Within HSE06, Cs4AuH3 (space group Fmmm) (Fmm2 order) is found to have a ρ of 3.975 g/cm3, an average nearest-neighbor distance of 3.274 Å, a length of lattice vector a of 9.610 Å, a unit-cell parameter b of 13.41 Å and a unit-cell parameter c of 18.97 Å.
AlAgGeO4 (space group I-4) ((001) biaxial strain, ε = -2.4%) was studied in CHGNet 0.3.0 (machine-learned potential), where its V/N equals 14.7 Å3/atom.
Within MACE-MPA-0 (machine-learned potential), Ir7In (space group Fm-3m) (remark: without LO-TO splitting) is found to have a highest optical phonon frequency at Γ of 198 1/cm.
Al4NP2Sb (space group Ima2) was studied in AM05 (remark: doubtful: it includes the strain energy of another functional's geometry), where its formation energy equals -0.34 eV atom⁻¹.
Within PET-OMAD-S (machine-learned potential), CsRbCd2SbAs (space group P4mm) is found to have an energy relative to the ordered Imm2 structure of 4.805 meV atom⁻¹.
Ge4Se3Te (space group Pm) (+1.6% uniaxial strain along [010]) was studied in optPBE-vdW, where its hole effective mass (harmonic mean over directions) equals 0.469 m0, its E_strained − E_unstrained equals 0.777 meV atom⁻¹ and its applied uniaxial stress (σ > 0 for tension) equals 0.587 GPa.
PbCs2Te2 (space group Ibam) ((001) biaxial strain, ε = -1.2%) was studied in r2SCAN (remark: doubtful), where its hole effective mass (harmonic mean over directions) equals 1.016 m0.
Pd9NiAg2 (space group P4/mmm) (-2% biaxial strain in the (001) plane) was studied in PBEsol, where its V/N equals 14.4 Å3/atom.
Within r²SCAN+rVV10, HfCrCN (space group Fdd2) (remark: doubtful: it includes the strain energy of another functional's geometry) is found to have an energy relative to the ordered I-4m2 structure of -9.644 meV atom⁻¹.
Within LDA, AgK5O2Se (space group P4/mmm) is found to have an effective mass of electrons of 0.49 m0.
Within r2SCAN, YbAu2 (space group P6/mmm) is found to have a density of states within about 0.2 eV of the Fermi energy of 0.247 states/eV per atom, a ⟨vF⟩ of 9.870 10⁵ m/s, a Voigt–Reuss–Hill shear modulus of 14.71 GPa, a Young's modulus E in the Hill approximation of 41.51 GPa, a c11 of 148.4 GPa and a c12 of 137.8 GPa.
Sn3Pb3C4Ge2 (space group Pmm2) (-3% uniaxial strain along [100], other dimensions held) was studied in r2SCAN (remark: doubtful), where its E_strained − E_unstrained equals 9.700 meV atom⁻¹.